First-principles data

r2SCAN+rVV10 gives a slab of AlN(0001) passivated with OH on ¾ of its uppermost Al atoms and H2O on the remaining ¼, at an added HF coverage of 8.0 per nm² (in-plane supercell area: 1.00 nm2) (remark: a rebuilt layer, which a real surface needn't reach; from a provisional projection; the polar slab has an unscreened field; the starting surface has a lower form) a mean H-N ICOHP for added H bonded to 1 N of -9.44 eV and an average H–N ICOBI of added H atoms coordinated to 1 N of 0.83. r2SCAN+rVV10 predicts that β-Si3N4(0001) with 6.0 OH and 6.0 NH per nm², after adsorbing 2.7 HCl per nm² (1.50 nm² cell) (remark: a rebuilt layer, which a real surface needn't reach; from a provisional projection; the starting surface has a lower form) has a mean H-N ICOHP for added H bonded to 1 N of -8.62 eV and an average H–N ICOBI of added H atoms coordinated to 1 N of 0.80.